DFT results

According to r²SCAN, the (010) surface of HfTiSi4 in Amm2 (3.6 Å film) has a WF of 4.46 eV. According to PBE, a neutral V_N center (next to 6 Sc) in ordered Sc0.75In0.25N in C2/m (vs. pure elements, 32 atoms/cell) has an E_f of 3.64 eV. According to LDA, TiW2(100) surface in C2/m (7.8 Å thick layer) (remark: doubtful: it includes the strain energy of another functional's geometry) has an E_surf of 3.31 J/m2. According to PBEsol, Sn4As3(10-11) surface in R-3m (3.5 Å thick layer) has an average distance from each atom to its closest neighbor of 2.672 Å, a distance between the top and bottom atomic planes of the slab of 2.660 Å and a smallest interatomic separation of 2.641 Å. At the PBEsol level, La2AlGaO6 in C2/m (remark: doubtful) shows a directionally averaged hole effective mass (harmonic mean) of 1.492 mₑ. According to PBE, As substituting for P in BP in I-4m2 (under +1.6% of biaxial strain in the (001) plane, 1 in 16) has a lattice parameter a of 3.266 Å, a lattice constant c of 4.542 Å, an average bond length at the dopant site (4 nearest neighbors) of 2.066 Å and a volumetric strain based on volume per atom of 0.507 %. At the PBEsol+D3(BJ) level, a N_C center (next to 2 C and 2 Si) in SiC in Cm (on 1 of 15 sublattice sites) (remark: doubtful: it includes the strain energy of another functional's geometry) shows a substitutional energy of -1.15 eV. According to PBEsol, a neutral Si_i center in ordered Si0.5Sn0.5 in P1 (24-atom simulation cell) has a calculated occupied-unoccupied gap of 0.025 eV. According to MACE-MPA-0 (machine-learned potential), LaAgOS in P4/nmm has a formation energy from the elements of -2.09 eV/atom. At the MACE-MPA-0+D3(BJ) (machine-learned potential) level, an As_P center (site 1 of 2) in In3P2Sb in P3m1 (on 1 of 8 sublattice sites) shows a substitutional energy of -0.09 eV. According to r²SCAN, a neutral Ti_Ag center (next to 2 Ag, 3 Ge, 1 Si and 6 Ti) in Ag2Ti2SiGe in Pmn21 (vs. pure elements, 24 atoms/cell) has an E_f of -1.31 eV. According to GFN1-xTB (tight binding), In2AlGaN4 in Pm has an atomic volume of 14.8 Å³ per atom. According to PBEsol, BAl2P2As(100) surface in Imm2 (7.3 Å thick layer) has a CBM depth below vacuum of 4.71 eV. According to PBE+D3(BJ), VSn2S3Se3 in Cm has a lattice parameter a of 19.48 Å, a unit cell dimension b of 3.601 Å, a lattice constant c of 5.756 Å, a D_calc of 5.116 g/cc, an average distance from each atom to its closest neighbor of 2.498 Å and a conventional unit-cell parameter β of 91.92 deg. According to PBEsol, CoNi2Al3(10-10) surface in P-3m1 (10.5 Å thick layer) has an E_surf of 2.26 J/m2. As measured, HfC (Fm-3m) has a work function of 3.4 eV. According to LDA, the (001) surface of rock-salt HfC in Fm-3m (11.4 Å film) has a WF of 4.49 eV.